Calculated properties

| Formula | Space group | Case | Functional | Result |
|---|---|---|---|---|
| CaEuAuAs | No. 216 | - | DFT-r2SCAN | magnetic moment at the Eu site 6.84 Bohr magnetons; magnetic moment at the As site -0.07 Bohr magnetons |
| ZnF2·4H2O | Pca21 | - | r2SCAN+rVV10 | average electron effective mass 0.50 m_e |
| CaTiNbIr2 | I-4m2 | - | DFT-r2SCAN | K0 149 GPa |
| ScRhP | No. 189 | - | DFT-r2SCAN | worst-axis resistivity scaling figure of merit ρ0 × λ 26.4 ×10⁻¹⁶ Ω m² |
| La2MgIr5B2 | No. 127 | - | DFT-r2SCAN | ΔEf -0.56 eV atom⁻¹ |
| KSrIrH6 | No. 216 | - | DFT-r2SCAN | theoretical electronic band gap 3.57 eV |
| LaRu3B2 | No. 191 | - | DFT-r2SCAN | spectral position of the reflectivity minimum 520 nm; reflectance at the dip minimum 41 % |
| Ti6NbCo5 | No. 71 | - | DFT-r2SCAN | mean net atomic charge of Ti from Bader analysis 1.22 e; mean net atomic charge of Nb from Bader analysis -0.65 e; mean net atomic charge of Co from Bader analysis -1.33 e |
| NbRuGe | No. 189 | Ru-99 Mossbauer data | DFT-r2SCAN | Ru Mössbauer shift δ (w.r.t. Ru metal) -0.32 mm/s; Ru quadrupole coupling constant -0.16 mm/s; EFG Vzz (Ru) -2.04 ×10²¹ V/m²; ruthenium electric field gradient (EFG) asymmetry parameter 0.32 |
| Ba2Au6ZnSn | No. 12 | - | DFT-r2SCAN | DOS at the Fermi level 0.31 per eV per atom |
| Ti5NbIn4 | No. 123 | - | DFT-r2SCAN | mean atoms-in-molecules (AIM) basin volume for Ti 13.5 Å3; mean atoms-in-molecules (AIM) basin volume for Nb 22.3 Å3; mean atoms-in-molecules (AIM) basin volume for In 24.9 Å3 |
| SrCaMg2Ni | No. 123 | - | DFT-r2SCAN | orbital-resolved DOS at EF for Sr 4d (eV⁻¹ per Sr atom) 0.94; orbital-resolved DOS at EF for Ca 3d (eV⁻¹ per Ca atom) 0.38; orbital-resolved DOS at EF for Ni 3d (eV⁻¹ per Ni atom) 0.35 |
| HfRh5Si | No. 123 | - | DFT-r2SCAN | minimum Rh–Si interatomic distance 2.41 angstrom; smallest rhodium–rhodium separation d_min 2.73 angstrom; minimum Hf–Rh interatomic distance 2.77 angstrom |
| Y2Mg3Au2 | No. 12 | - | DFT-r2SCAN | interband part of Im ε(ω) at a photon energy of 0.5 eV 74; interband part of Im ε(ω) at a photon energy of 0.75 eV 57; interband part of Im ε(ω) at a photon energy of 1 eV 41; interband part of Im ε(ω) at a photon energy of 1.25 eV 27; interband part of Im ε(ω) at a photon energy of 1.5 eV 21; interband part of Im ε(ω) at a photon energy of 2 eV 14 |
| La2PtGa10 | No. 139 | - | DFT-r2SCAN | plasma frequency 3.37 eV; root-mean-square Fermi velocity 6.23 ×10⁵ m/s; ρ0 × λ 30.5 ×10⁻¹⁶ Ω m²; min. plasma freq. 2.33 eV; largest principal plasma frequency 3.78 eV; resistivity–mean free path product along the best axis 25.3 ×10⁻¹⁶ Ω m² |
| BaCoWO6 | No. 5 | - | r2SCAN+U | energy offset ΔE to the next same-spin valence band 0.10 eV |
| La6C2NS3 | No. 12 | - | DFT-r2SCAN | orbital-resolved DOS at EF for La 5d (eV⁻¹ per La atom) 0.31; orbital-resolved DOS at EF for La 4f (eV⁻¹ per La atom) 0.032; orbital-resolved DOS at EF for C 2p (eV⁻¹ per C atom) 0.069; orbital-resolved DOS at EF for N 2p (eV⁻¹ per N atom) 0.027; orbital-resolved DOS at EF for S 3p (eV⁻¹ per S atom) 0.033 |
| LaScMg6 | P4/mmm | - | DFT-r2SCAN | absorption cross section per particle volume (C_abs/V) for a small sphere immersed in water, 400 to 700 nm 24 μm²/μm³; absorption cross section per particle volume (C_abs/V) for a small sphere immersed in water, 700 to 1350 nm 5.7 μm²/μm³ |
| Rb2TcI4Br2 | No. 139 | - | r2SCAN+rVV10 | ΔEf -1.05 eV atom⁻¹ |
| K2AgVS4 | Fddd | - | r2SCAN+rVV10 shifted to the HSE06 gap | theoretical absorption onset energy minus bandgap 0.12 eV; photon energy at which the direct absorption coefficient reaches 10 μm⁻¹ 2.71 eV; direct-transition absorption coefficient α(589 nm) 0.00 per μm; photovoltaic efficiency limit of a 0.5 μm film from direct optical transitions 12.9 % |
| Zr3Ru2Rh | No. 123 | - | DFT-r2SCAN | DOS at the Fermi level 0.50 per eV per atom |
| La5Bi4Sb | No. 87 | - | r2SCAN+rVV10 | interband part of Im ε(ω) at a photon energy of 3 eV 11; interband part of Im ε(ω) at a photon energy of 5 eV 10 |
| C2H4N4O2S2 | No. 14 | - | r2SCAN+rVV10 | effective hole mass parallel to b 6.1 m_e; hole effective mass along [10−1] 11 m_e; hole mass 20° off the bc-plane normal 39 m_e |
| RbO3 | No. 14 | - | DFT-r2SCAN | elastic constant C46 0.0 GPa |